| Crystal | Symmetry | System | observed | Theory | Result |
|---|---|---|---|---|---|
| wolframite indium tantalate | P2/c, No. 13 | - | - | B3PW91 | computed bandgap 5.53 eV |
| tetragonal CSi3 | P-4m2, No. 115 | - | - | SCAN | electronic density of states near the Fermi level (within about 0.2 eV) 0.083 states/eV per atom |
| monoclinic ordered Hf0.5Zr0.5S1.5Se0.5 | Pm, No. 6 | +1% strain applied along the [001] axis | - | PET-OMat-S+D3(BJ) (machine-learned potential) | energy relative to the unstrained structure 0.873 meV per atom; uniaxial stress (+ tensile, − compressive) 1.220 GPa |
| hexagonal BaMgAs2 | P-6m2, No. 187 | - | - | PET-OMAD-S (machine-learned potential) | E_f -0.71 eV atom⁻¹ |
| rhombohedral Na2TlInF6 | R3, No. 146 | under +3% shear between [0001] and [11-20] | - | DFT-HSE06 | computed bandgap 5.23 eV |
| monoclinic SrTiO3 (strontium titanate) | P2_1/m, No. 11 | - | SrTiO3 (cubic perovskite): smallest direct gap = 3.75 eV (Γ-Γ) | AM05 | computed Eg (direct) 4.129 eV |
| tetragonal ordered Cs1.5Rb0.5PdH4 | P-4, No. 81 | - | - | MACE-MPA-0 (machine-learned potential) | E_f -0.35 eV atom⁻¹ |
| TiSeTe | P-3m1 | - | - | BEEF-vdW | atomic volume 25.7 Å3/atom |